First-principles data

crystal & symmetry & case & method & remark & result \\
\hline
CO₂ on Ni(111) & - & - & rev-vdW-DF2 & this method missed its lab check on binding energies & harmonic free energy of adsorption at 10 Pa (200 °C) 0.79 eV; harmonic free energy of adsorption at 10 Pa (300 °C) 0.97 eV; harmonic free energy of adsorption at 10 Pa (400 °C) 1.16 eV \\
the gas-phase reaction ZnEt2 → ZnEt + Et & - & - & a collision-limit estimate on ωB97M-V//PBE0-D3(BJ) & not checked against measurements; may be wrong, to judge by measurements & log10 of an upper bound on the high-pressure rate constant in s⁻¹ (200 °C) -11.0; log10 of an upper bound on the high-pressure rate constant in s⁻¹ (300 °C) -5.7; log10 of an upper bound on the high-pressure rate constant in s⁻¹ (400 °C) -1.9 \\
amorphous ZrAl & - & melt-quenched & GGA-PBEsol & a learned potential made the glass & density of states at the Fermi level 0.77 states/(eV atom); energy above the Cmcm crystal 0.187 eV/atom \\
silicon (100) surface in the 2×1 reconstruction with one chlorine atom bonded to each dimer atom & - & surface Si atom (bonded to Cl and 3 Si; 1.9 Å below the adsorbate-free surface's top heavy atom; one of 2 alike) beside reacted GaEt3 (split into C4H10ClGa (with Cl from the slab, with no bond to the surface) and C2H5 (on Si)), adsorption density 0.85 nm⁻² & r²SCAN+rVV10 & other products may be lower & bond length Si-Cl 2.06 Å; shortest bond length Si-Si 2.35 Å; longest bond length Si-Si 2.42 Å \\
La₂Ru₃Ge₅ & Ibam & r2SCAN-relaxed structure, c < a < b & HSE06 & - & ballistic conductance per area (across the (111) plane) 0.102 ×10¹⁵ S/m² \\
elementary step MoOF₄* + * → MoOF₃* + F* on Mo(111) & - & - & harmonic transition-state theory on RPBE//rev-vdW-DF2 & it probably has a faster way to split & log10 of the forward rate constant in s⁻¹ (200 °C) 11.8; log10 of the forward rate constant in s⁻¹ (300 °C) 12.0; log10 of the forward rate constant in s⁻¹ (400 °C) 12.2; log10 of the backward rate constant in s⁻¹ (300 °C, per site at unit coverages) 0.2; log10 of the reaction probability per collision from the gas (300 °C) 0.0 \\
bare TiN(100) & - & reaction [C2H3O2]* + Ru(tmm)(CO)3 → [C2H3O2]Ru(tmm)(CO)2* + CO (Ru(tmm)(CO)3 = tricarbonyl(trimethylenemethane)ruthenium) at a full inhibitor layer of acetic acid (bound by AcOH → C2H3O2* + ½ H2; 5.6 per nm²), less one molecule per cell,, 1.78 nm² cell, gas at 10 Pa & transition-state theory on rev-vdW-DF2//r²SCAN+rVV10 & not checked against measurements; an upper limit; from a constrained structure, not a true saddle; other bonds change too; the final products' energy is unknown; the true top may be higher; with estimated vibrations & log10 of the net rate per site in s⁻¹, ignoring competing reactions (150 °C) -16.0; log10 of the net rate per site in s⁻¹, ignoring competing reactions (250 °C) -13.0; log10 of the net rate per site in s⁻¹, ignoring competing reactions (350 °C) -11.0 \\
a-InGaZnO₄ & - & O atom (neighbours Ga at 1.93 Å (which has 4 O), Zn at 1.96 Å (3 O), In at 2.13 Å (5 O), In at 2.48 Å (5 O); 2.03 Å from the defect) at an O vacancy (charge +2; the missing O was bonded to 2 In and 1 Zn; nearest metals In at 1.9 Å, In at 2.3 Å, Zn at 2.4 Å, Ga at 3.4 Å and Ga at 3.5 Å) & LAK on r²SCAN geometries & such values missed their lab check; a learned potential made the glass; includes a lasting rearrangement of the glass & quadrupole coupling C_Q of ¹⁷O -0.96 MHz; field-gradient asymmetry η 0.08 \\
transition state in the aqueous cleavage of the Sn-O bond of Sn(CH3)(OH)2-OSn(OH)2CH3 (a cluster model of a tin-oxo resist) by water & - & 3 further explicit waters, in pure water, hydrolysis; at this point: Sn-O breaks & B3LYP-D4/C-PCM & - & Sn-O distance (bond to the leaving group) 2.846 Å; magnitude of the imaginary frequency 93 cm-1 \\
gaseous V(OMe)4 & - & name: tetramethoxovanadium & ωB97M-V//ωB97X-D3(BJ) & - & change in the cation's energy on relaxing from the neutral's geometry -0.75 eV; change in the anion's energy on relaxing from the neutral's geometry -0.82 eV \\
V_O defect in amorphous Ga-Zn oxide, Ga/Zn = 2/1 & - & number of atoms: 168, sample index: 5 & HISS & a learned potential made the glass; not checked against measurements; a lower path may be missing & long-range migration barrier from the deepest site (charge +2) 1.79 eV \\
vacancy-compensated Ba-doped Pca2₁ Hf₀.₅Zr₀.₅O₂, Ba on 3.12% of cation sites and vacancies on 1.56% of O sites & - & (111) film, -1% epitaxial strain, one Zr₁₆Hf₁₅BaO₆₃ SQS supercell & GGA-PBEsol & not checked against measurements & mean static permittivity (at fixed strain) 23.9; static permittivity normal to the film (at fixed strain) 24.8; mean optical permittivity 5.31; static permittivity along the long axis a (at fixed strain) 21.2; static permittivity along b (at fixed strain) 25.3; static permittivity along the polar axis c (at fixed strain) 25.3 \\
gaseous NbFCl⁺ & - & triplet, cation of: chlorofluoroniobium & PBE0-D3(BJ)//ωB97X-D3(BJ) & the singlet is spin-contaminated, so the true gap is probably about twice this & electronic energy of the singlet relative to the triplet 0.29 eV \\
phosphosilicate glass (PSG) with P:Si = 1:8 (Si₃₂P₄O₇₄ model) & - & reaction P-O + HF → P-F + H-O of one molecule with one P-O bond, one typical site, d(P–O) = 1.55 Å, ∠P–O–Si = 147°, attacked P coordination 4 O, leaving O coordination 1 P + 1 Si & r²SCAN+rVV10 & barely checked against measurements; the glass is a bond-switching model; other bonds change too; probably about 0.2 eV too low, to judge by coupled cluster on molecules; the highest of 3 saddles; the H passes by way of another atom; a higher saddle may lie on the way & transition-state energy (relative to the free gas and the empty glass) 0.82 eV; activation barrier (from the molecule's lowest state beside the bond) 1.49 eV \\
ZB InP & - & nitrogen interstitial (Nᵢ) & r²SCAN+rVV10 with HSE06 band edges & a lower state may be missing & highest stable charge 1 e; lowest stable charge 0.00 e \\
Ti₂AlC & P6₃/mmc & oxygen hopping between interstitial positions & PBEsol on rescaled r²SCAN geometries & not checked against measurements; reaching this path from the most stable site may cost more & migration barrier for diffusion in three dimensions (without zero-point energy) 4.43 eV; migration barrier for diffusion in three dimensions (with zero-point energy from r2SCAN) 4.44 eV \\